DFT results

r²SCAN gives cubic V2MnCo3Si2 in Pn-3m, No. 224 a mass density of 7.28 g cm⁻³, an energy relative to competing phases of 56 meV per atom and a density of states at the Fermi level of 0.52 per eV per atom.
r²SCAN+U predicts that triclinic MnGa3O6 in P1, No. 1 has a cell volume per atom of 11 Å³/atom.
r²SCAN gives orthorhombic LaYGa2O6 in Pmn2_1, No. 31 an E_form of -3.0 eV per atom.
r²SCAN predicts that triclinic Ag2GaBO4 in P-1, No. 2 has an E_form of -1.5 eV per atom.
r²SCAN predicts that orthorhombic Zr3O in Imma, No. 74 has a magnetic moment of 0.0 μ_B/atom.
the RPA on formation and cohesion (on r²SCAN's orbitals) predicts that TiMoN2 in P63/mmc has a RPA atomization energy per atom of 6.03 eV per atom.
r²SCAN+rVV10 predicts that orthorhombic SnRu2Se4 in Aea2, No. 41 (ISPIN = 1) has an E_form of -0.3 eV per atom.
r²SCAN predicts that tetragonal CdZn3O4 in I-42m, No. 121 has an E_form of -1.5 eV per atom.
In experiments on BaNiS2 (tetragonal, P4/nmm), the density is 4.94 g/cm³ (single crystal, directly measured density). r²SCAN+rVV10 gives orthorhombic BaNiS2 in Cmcm, No. 63 a mass density of 4.59 g cm⁻³, an energy relative to competing phases of 34 meV per atom and an E_coh per atom of 4.77 eV per atom.
r²SCAN gives a (111) slab of monoclinic V3CoNi2Si3 in P2_1/c, No. 14 an E_surf of 2.5 J m⁻².
r²SCAN gives a (110) slab of tetragonal NiPd2Zn in P4/mmm, No. 123 a WF of 4.6 eV.
r²SCAN+rVV10 gives triclinic Sc2MnAlBi in P1, No. 1 a cell volume per atom of 22 Å³/atom.